{"formula": "TaZrB₂", "sg": "Pmc2₁, No. 26", "case": "no spin", "xc": "r²SCAN", "atomic volume [Å³ per atom]": 12.4}
{"formula": "Al₂AgLiS₄", "sg": "I-4, No. 82", "xc": "r2SCANh", "calculated smallest valence-to-conduction band separation at the same k-point [eV]": 4.23, "calculated fundamental gap including spin–orbit effects [eV]": 3.95, "mass per unit volume [g/cm³]": 3.01, "decomposition energy (negative if stable) [meV atom⁻¹]": 0}
{"formula": "Cu₂GeO₄", "sg": "I4₁/a, No. 88", "xc": "r2SCAN+U", "ΔE_f [eV/atom]": -1.16}
{"formula": "Co₃P₄", "sg": "P2₁/m, No. 11", "case": "no spin", "xc": "r2SCAN+rVV10", "calculated band gap [eV]": 0.00}